{"formula": "TiFeCo4", "sg": "F-43m, cubic", "xc": "MACE-MPA-0 (machine-learned potential)", "B_0 [GPa]": 209}
{"formula": "CaTiH4", "sg": "R-3m, rhombohedral", "xc": "DFT-HSE06", "B_0 [GPa]": 85}
{"formula": "CrNi6Si", "sg": "P4/mmm, tetragonal", "xc": "MACE-MPA-0 (machine-learned potential)", "B_0 [GPa]": 200}
{"formula": "Sr2CoGe", "sg": "R3m, rhombohedral", "xc": "DFT-PBEsol", "remark": "doubtful: differences from other cells or methods may come from unequal k-meshes, smearings or other settings", "B_0 [GPa]": 27}
{"formula": "MnNiTe", "sg": "R3m, rhombohedral", "xc": "SevenNet-0 (machine-learned potential)", "B_0 [GPa]": 108}
{"formula": "Cd7ZnSeTe7", "sg": "R3m, rhombohedral", "xc": "Stillinger-Weber (force field)", "B_0 [GPa]": 45}
{"formula": "Pt2Cu2Al", "sg": "R-3m, rhombohedral", "xc": "DFT-PBEsol", "B_0 [GPa]": 196}
{"formula": "Au5NiAs", "sg": "P4/mmm, tetragonal", "xc": "DFT-PBEsol", "B_0 [GPa]": 139}